First-principles data

AgPbOBr (P4/nmm); DFT-PBEsol; calculated Eg (direct) 0.237 eV
Hf1 N3 Ti1 Zr1 (P2_1/m); DFT-r2SCAN; density of states within about 0.4 eV of the Fermi energy 0.344 states/eV per atom; ΔE relative to the P2/m configuration -5.302 meV atom⁻¹